Calculated properties

Q: What does AM05 give for Ru₃Nb₂TaGeSi₂ (#38) (remark: doubtful: it includes the strain energy of another functional's geometry)?
A: The E_mix (ref. Ta₃Ru₃GeSi₂ and Nb₃Ru₃GeSi₂, both P6̄2m) is -0.867 meV/atom.

Task: estimate the AM05 result for Ru₃NbTa₂GeSi₂ (#38) (remark: doubtful: it includes the strain energy of another functional's geometry).
Answer: E_mix (ref. Ta₃Ru₃GeSi₂ and Nb₃Ru₃GeSi₂, both P6̄2m) -1.015 meV/atom